Simulation summary

## (11-2) Ti3ZrCa4Si4O20 surface [#2], terminated by 4 O over 4 O and Ca4ZrTi3Si4O4
r²SCAN results
surface energy: 0.81 J/m^2

## FeNbO4 [C2/m], (010) surface, ending in half a plane of FeNbO4 over FeNbO4
r²SCAN+U results
outward relaxation of surface Nb atoms relative to the slab center: -0.08 Å
outward relaxation of surface Fe atoms relative to the slab center: -0.07 Å

## AgSbS3 [R-3]
r²SCAN+rVV10 results
E_form: -0.18 eV/atom

## B3 zinc oxide, Cu replacing Zn, at the allowed chemical potentials that minimize its formation energy
r²SCAN with HSE06 band edges results
energy of defect formation with the Fermi level at the gap centre: 0.85 eV

## Ca4Bi0.467P1.533O [#139], randomly mixed alloy
HSE results
band gap from the valence band maximum to the conduction band edge near k = (0, 0, 0.48): 1.96 eV

## Ti2ZnC [P63/mmc], (10-10) surface, ending in Zn (out of Ti2Zn) over 2 Ti (out of Ti2Zn) and 2 C
r²SCAN results
outward relaxation of surface Zn atoms relative to the slab center: -1.59 Å

## (20-1) CrBa2O5 surface [#12], terminated by 2 O over Cr
r²SCAN results
half the trace of the surface stress tensor (tensile positive): 0.2 N/m

## o-hafnia [#29], N replacing O, crystallographic site 4a located at 0.13, 0.43, 0.36
r²SCAN with HSE06 band edges results
remark: further charges may be stable
(3+/2+) charge transition level above the VBM: 1.28 eV
(3+/2+) charge transition level below the CBM: 4.80 eV
(2+/0) charge transition level above the VBM: 1.57 eV
(2+/0) charge transition level below the CBM: 4.51 eV
(0/−) charge transition level above the VBM: 2.30 eV
(0/−) charge transition level below the CBM: 3.78 eV

## MgSO4 [Cmcm], (110) surface, ending in O over S and 2 O, from the bulk band edges
HSE results
ionization energy: 11.66 eV

## (112) CuAg2AsO4 surface [#1], terminated by a half layer of O over O, O and O, from the bulk band edges
r²SCAN results
ionization energy: 5.77 eV

## ordered In0.875Al0.125As [#216], As antisite on the Al site
r²SCAN+rVV10 with HSE06 band edges results
remark: further charges may be stable
emission bandwidth at 300 K for hole capture by a center of charge 0: 0.19 eV

## wurtzite GaN [P63mc], Be on Ga's site next to interstitial Be
HSE results
Eb for Be_Ga⁻ + Be_i²⁺ ⇌ (Be_Ga–Be_i)⁺ (positive means attraction): 1.98 eV

## ordered Hf0.5Zr0.5O2 [#7], Sr–La complex (Sr_Hf–La_Hf), atomically ordered alloy
HSE results
Eb for La_Hf⁰ + Sr_Hf⁰ ⇌ (La_Hf–Sr_Hf)⁰ (positive means attraction): 0.21 eV
Eb for La_Hf⁻ + Sr_Hf²⁻ ⇌ (La_Hf–Sr_Hf)³⁻ (positive means attraction): -0.43 eV

## HoAsO4 [I41/amd], Si on As's site
r²SCAN with HSE06 band edges results
remark: further charges may be stable
no-phonon line energy for electron trapping by the defect in charge state 0: 4.24 eV
lattice reorganization energy λ (e⁻ capture, initial q = 0): 1.26 eV
average phonon energy for electron capture in charge state 0: 64 meV
lower bound on the Huang–Rhys factor S for electron capture in charge state 0: 19.6
classical ΔEb for nonradiative electron capture at charge 0: 1.77 eV
emission peak energy for radiative electron capture in charge state 0: 2.98 eV

## (01-1) MnCu6La4S10 surface [#2], terminated by Cu over S, from the bulk band edges
r²SCAN results
ionization energy: 4.81 eV

## copper(I) oxide [#224], copper divacancy (V_Cu–V_Cu)
HSE results
remark: the host may rearrange around v_Cu–v_Cu(-1)
(0/−) charge transition level above the VBM: 0.21 eV
(0/−) charge transition level below the CBM: 1.82 eV
(−/2−) charge transition level above the VBM: 1.02 eV
(−/2−) charge transition level below the CBM: 1.01 eV